DFT results

compound  symmetry  system  method  result
CuSn2Te3  Immm  on the lattice of AgSn2Te3  LDA  D(E) averaged from about 0.2 eV below to about 0.2 eV above EF 0.482 states/eV per atom
Co1 Ge1 Ru3 Si2 Zr2  Amm2  -  PBEsol  D(E) averaged from about 0.2 eV below to about 0.2 eV above EF 0.589 states/eV per atom
Ag1 Co1 Cu2  P2/m  -  LDA  D(E) averaged from about 0.2 eV below to about 0.2 eV above EF 0.785 states/eV per atom; mean Fermi speed 3.217 10⁵ m/s; spin polarization near the Fermi level -57.82 %; largest on-site spin moment 1.332 Bohr magnetons
Bi1 Te1 U1  P4/nmm  +3% biaxial strain in the (001) plane, other dimensions held  PBEsol+SOC  D(E) averaged from about 0.2 eV below to about 0.2 eV above EF 1.877 states/eV per atom; largest on-site spin moment 2.130 Bohr magnetons; magnitude of the largest atomic orbital magnetic moment 3.483 Bohr magnetons